In3O2Y6 (space group I4/mmm, No. 139) by r²SCAN -> volume 24.6 Å³/atom
Al3Mo4O20U (space group P1, No. 1) by r2SCAN+U -> largest atomic moment 0.77 μB, magnetisation 0.00 T